{"compound": "tetragonal CoBeSi", "space_group": "P4/nmm", "system": "(001) facet", "method": "DFT-r2SCAN", "remark": "perhaps lowered by a distortion", "surface energy [J/m2]": 1.21}
{"compound": "ε1-Cu3Ge", "system": "(001) facet", "method": "DFT-r2SCAN", "surface energy [J/m2]": 1.04}
{"compound": "GaAsSe", "space_group": "Pnma", "system": "(102) surface", "method": "DFT-r2SCAN", "surface energy [J/m2]": 0.33}
{"compound": "tetragonal Zr2O2Te", "space_group": "I4/mmm", "system": "(105) facet", "method": "DFT-r2SCAN", "surface energy [J/m2]": 0.92}
{"compound": "rhombohedral ScRhW3O12", "space_group": "R-3", "system": "(11-26) facet", "method": "DFT-r2SCAN", "surface energy [J/m2]": 0.69}
{"compound": "rhombohedral (CO2)3(Cl2)", "space_group": "R-3c", "system": "(02-21) facet", "method": "DFT-r2SCAN", "surface energy [J/m2]": 0.00}
{"compound": "monoclinic Li6Nb4Mn5H30", "space_group": "C2/m", "system": "(30-1) facet", "method": "DFT-r2SCAN", "surface energy [J/m2]": 0.54}
{"compound": "hexagonal KBa2BiFe4O10", "space_group": "P63mc", "system": "(11-20) facet", "method": "DFT-r2SCAN", "surface energy [J/m2]": 0.72}
{"compound": "orthorhombic Ag2TaSbO6", "space_group": "Imm2", "system": "(100) facet", "method": "DFT-r2SCAN", "surface energy [J/m2]": 1.12}
{"compound": "trigonal Fr3(TeO3)I", "space_group": "P3", "system": "(01-11) facet", "method": "DFT-r2SCAN", "surface energy [J/m2]": 0.10}
{"compound": "Cu2MgSnS4", "space_group": "Pm", "system": "(201) surface", "method": "r²SCAN+rVV10", "surface energy [J/m2]": 0.59}
{"compound": "rhombohedral MgTi4Mn2", "space_group": "R-3m", "system": "(02-21) facet", "method": "DFT-r2SCAN", "surface energy [J/m2]": 1.90}
{"compound": "orthorhombic ordered GaSb0.5As0.5", "space_group": "Pna21", "system": "(010) facet", "method": "r²SCAN+rVV10", "surface energy [J/m2]": 0.67}
{"compound": "tetragonal HfMnSiH", "space_group": "P4/nmm", "system": "(102) facet", "method": "DFT-r2SCAN", "surface energy [J/m2]": 1.57}
{"compound": "ZrTiMn4", "space_group": "R3m", "system": "(01-15) surface", "method": "DFT-r2SCAN", "surface energy [J/m2]": 2.07}
{"compound": "Zr2ZnN", "space_group": "Cmcm", "system": "(130) surface", "method": "DFT-r2SCAN", "surface energy [J/m2]": 1.81}
{"compound": "monoclinic Ba2Si(BF4)2F6", "space_group": "C2/m", "system": "(010) facet", "method": "DFT-r2SCAN", "surface energy [J/m2]": 0.26}
{"compound": "tetragonal CaLuCo2C2", "space_group": "P-4m2", "system": "(103) facet", "method": "DFT-r2SCAN", "surface energy [J/m2]": 1.75}
{"compound": "tetragonal FeN", "space_group": "P42/mmc", "system": "(101) facet", "method": "DFT-r2SCAN", "surface energy [J/m2]": 1.04}
{"compound": "trigonal AlSi3C3N", "space_group": "P3m1", "system": "(11-20) facet", "method": "DFT-r2SCAN", "surface energy [J/m2]": 2.88}
{"compound": "ZrN", "space_group": "P63/mmc", "system": "(20-21) surface", "method": "DFT-r2SCAN", "surface energy [J/m2]": 2.23}
{"compound": "cubic Mn2WGa", "space_group": "Fm-3m", "system": "(331) facet", "method": "DFT-r2SCAN", "surface energy [J/m2]": 1.94}
{"compound": "cubic LiCa4B3N6", "space_group": "Im-3m", "system": "(100) facet", "method": "DFT-r2SCAN", "remark": "may be polar", "surface energy [J/m2]": 1.73}
{"compound": "rhombohedral Be2SbO3F", "space_group": "R3", "system": "(0001) facet", "method": "r²SCAN+rVV10", "remark": "may be polar", "surface energy [J/m2]": 0.67}